1. cubic GaP, O(P)-O(P) associate, charge -2, C1 symmetry, local vibrational mode: the 3rd highest of 5, shared by the defect's O and O: RPBE at r²SCAN's lattice (remark: the cell may be too small) harmonic wavenumber (64-site cell, one k-point) 443 cm-1